First-principles data

compound  symmetry  case  method  remark  result
pilsenite (Bi4Te3)  R-3m  Se substituting for Te (3-fold site), 1 in 12  PBE+D3(BJ)  -  theoretical HOMO-LUMO energy gap ΔEHL 0.132 eV
monoclinic SiGe5N8  Pm  neutral missing N atom (site 3 of 8), 28 atoms per supercell  GGA-PBEsol  -  theoretical HOMO-LUMO energy gap ΔEHL 0.000 eV
monoclinic Au2P3  C2/m  P-site C (3-fold site), 1 in every 18 substituted  mBJ  -  theoretical HOMO-LUMO energy gap ΔEHL 0.000 eV
tetragonal GeSi9  I-4m2  Si-site Ga (site 4 of 5), with 11.1% gallium  GGA-PBE  -  theoretical HOMO-LUMO energy gap ΔEHL 0.000 eV
rhombohedral Ca2SeTe  R3m  Se-site Br, with 25% bromine  HSEsol  -  theoretical HOMO-LUMO energy gap ΔEHL 0.000 eV
rhombohedral Sn2ZnMgO6  R3  Zn-site Cu, 1 in every 4 substituted  revPBE+D3(BJ)  -  theoretical HOMO-LUMO energy gap ΔEHL 0.000 eV
rhombohedral BiSb3Te6  R3m  Te-site P (site 4 of 6), with 5.56% phosphorus  revPBE+D3(BJ)  -  theoretical HOMO-LUMO energy gap ΔEHL 0.000 eV
cubic Zr2Y2O7  Fd-3m  neutral missing Y atom, 44 atoms per supercell  B3LYP  -  theoretical HOMO-LUMO energy gap ΔEHL 0.000 eV; net μ_spin per cell 3 μ_B; maximum site-projected spin moment 0.224 μ_B
InAs  -  -  r²SCAN  -  theoretical HOMO-LUMO energy gap ΔEHL 0.123 eV
zinc-blende InSb  F-43m  Sn substituting for Sb, 1 in 16  LDA  -  theoretical HOMO-LUMO energy gap ΔEHL 0.000 eV
Pb3SnSeTe3  P4/mmm  In substituting for Pb (next to 1 Se and 5 Te), 1 in 12  GGA-PBEsol  -  theoretical HOMO-LUMO energy gap ΔEHL 0.000 eV
rhombohedral BiAgAsI  R3m  neutral missing As atom, 28 atoms per supercell  PW91  -  theoretical HOMO-LUMO energy gap ΔEHL 0.000 eV
trigonal Mo4S3Se5  P3m1  neutral S self-interstitial, 36 atoms per supercell  rev-vdW-DF2  -  theoretical HOMO-LUMO energy gap ΔEHL 0.038 eV
monoclinic Al3In2As4Sb  Cm  As-site Te (site 4 of 4), 1 in every 12 substituted  r2SCAN0  doubtful: the step to a band edge, which was taken from another method's bands, may not hold here  theoretical HOMO-LUMO energy gap ΔEHL 0.000 eV
monoclinic ZnLi2GeO4  Pc  O-site N (site 3 of 4), with 12.5% nitrogen  HSE06@PBE  -  theoretical HOMO-LUMO energy gap ΔEHL 2.182 eV; net μ_spin per cell 1 μ_B; maximum site-projected spin moment 0.278 μ_B
monoclinic Ge3Si  Cm  -  GFN1-xTB (tight binding)  -  theoretical HOMO-LUMO energy gap ΔEHL 0.080 eV
trigonal ZrHf3S3Se5  P3m1  Hf-site Bi (site 3 of 3), 1 in every 9 substituted  LDA  -  theoretical HOMO-LUMO energy gap ΔEHL 0.000 eV
monoclinic ZnCdO2  Cm  neutral Zn self-interstitial, 36-atom supercell, +3% in-plane biaxial strain, (10-10)-oriented in the ordered crystal's frame  GGA-PBE  -  theoretical HOMO-LUMO energy gap ΔEHL 0.000 eV
trigonal AlGa3In2N6  P3m1  neutral missing N atom (site 3 of 6), 48 atoms per supercell  HSE06  -  theoretical HOMO-LUMO energy gap ΔEHL 0.000 eV
NbSe2  -  neutral missing Nb atom in a sheet, 36 atoms per supercell  GFN1-xTB (tight binding)  -  theoretical HOMO-LUMO energy gap ΔEHL 0.000 eV
MoO3  -  O-site P (site 1 of 3) in a sheet, with 16.7% phosphorus  LDA  -  theoretical HOMO-LUMO energy gap ΔEHL 0.000 eV
rutile GeO2  P42/mnm  Sb substituting for Ge, 25% Sb  revPBE+D3(BJ)  -  theoretical HOMO-LUMO energy gap ΔEHL 0.000 eV
InN  -  In-site Hg, 1 in every 18 substituted  revPBE+D3(BJ)  doubtful: the moment doesn't fit the electron count, so bands are partly filled on this k-mesh  theoretical HOMO-LUMO energy gap ΔEHL 0.000 eV
TiZrP2Cl2  -  Ti-site Bi in a sheet, 1 in every 6 substituted  HSEsol  -  theoretical HOMO-LUMO energy gap ΔEHL 0.672 eV; net μ_spin per cell 1 μ_B; maximum site-projected spin moment 0.191 μ_B